Formula  Space group  Case  Method  Result
H₂* → 2 H* on CH₃-precovered Ru(0001) (6.9 CH₃/nm²)  -  1.02 nm² cell  rev-vdW-DF2  H-H distance in the transition state (breaking bond) 1.08 Å; magnitude of the transition state's imaginary frequency (rigid slab) 568 cm-1; net Bader charge on the adsorbate in the transition state -0.15 e
titanium nitride TiN  Fm3̄m  open-type step running in the [112̄] direction on the (111) facet with titanium termination, unreconstructed, one layer high, from the vicinal (153) surface with terraces 4.5 Å wide, lowest-energy edge termination in PBEsol at midway chemical potentials, whose least coordinated atom is Ti with 3 neighbours, with 1 more N atom per period than the crystal and its terraces would have, for the Ti atom with 4 neighbours within 2.53 Å  DFT (PBEsol)  outward displacement from the bulk site (normal to the vicinal surface) -0.13 Å; mean change in its bond lengths from the bulk -3.0 %; centre of its occupied d states (relative to the Fermi level) -3.08 eV